Computed values

r²SCAN predicts that cubic LuMg₂ (Fd3̄m, cubic) has a formation energy per atom of -0.04 eV/atom. HSE06+D3 gives rhombohedral Cd₄HgTe₅ (R3m, rhombohedral) a formation energy per atom of -0.41 eV/atom. r²SCAN gives trigonal ILaRh (P3̄m1, trigonal) a formation energy per atom of -1.24 eV/atom. r²SCAN predicts that rhombohedral As₂CaCu₄ (R3̄m, rhombohedral) has a formation energy per atom of -0.41 eV/atom. HSE gives rhombohedral I₁₂La₆NaOs (R3̄, rhombohedral) a formation energy per atom of -1.56 eV/atom. r²SCAN predicts that La2PtSi2 (C2/m) has a formation energy per atom of -1.06 eV/atom. r²SCAN gives Er2Mn2Si2C (C2/m) a formation energy per atom of -0.67 eV/atom. r²SCAN gives tetragonal BiO₂Zr₂ (I4/mmm, tetragonal) a formation energy per atom of -2.37 eV/atom. GGA-PBEsol gives tetragonal BaLaNb₂O₆ (P4/mmm, tetragonal) a formation energy per atom of -2.90 eV/atom. r2SCAN+rVV10 predicts that monoclinic MnNa₂S₄Sn (C2, monoclinic) has a formation energy per atom of -1.02 eV/atom. r²SCAN predicts that orthorhombic AsMgPSi (I2₁2₁2₁, orthorhombic) has a formation energy per atom of -0.47 eV/atom. r²SCAN gives orthorhombic Fe₅Ir (Cmmm, orthorhombic) a formation energy per atom of -0.12 eV/atom.